Calculated properties

Compound; Symmetry; Case; Method; Remark; Result
Fe3Ni2; Immm; (001) surface, 19.7 Å film; PBEsol; -; "nearest-neighbor distance averaged over all atoms 2.413 Å; geometric slab thickness excluding atomic radii 18.30 Å; separation of the closest pair of atoms 2.377 Å"
In3GaN3As; Cm; -; PET-OMAD-S (machine-learned potential); -; "polycrystalline longitudinal sound velocity 4.807 km s⁻¹; vt (polycrystal) 2.436 km s⁻¹; θD from elastic constants 315.6 K"
Al6Cu2AgCo; P3m1; (11-20) face, 6.2 Å film; PBEsol; -; work function φ 4.6 eV
CrCl3; -; sheet; r²SCAN; -; VBM depth below vacuum 7.5 eV
NiLaSi2; Cmcm; (001) face, 4.1 Å film; LDA; -; density of states within about 0.2 eV of the Fermi energy 0.851 states/eV per atom
Ruddlesden-Popper ZrBa2O4; I4/mmm; bismuth atom occupying a zirconium lattice site (Bi_Zr), 1 in 5; PBEsol; -; "net spin magnetisation per cell 1 Bohr magnetons; maximum site-projected spin moment 0.190 Bohr magnetons"
molysite (FeCl3); R-3; sheet, 3 layers; HSE06; not the ground state; maximum site-projected spin moment 4.122 Bohr magnetons
Al2GaIn2As5; Cm; -; PW91; -; electron effective mass m* 0.05 mₑ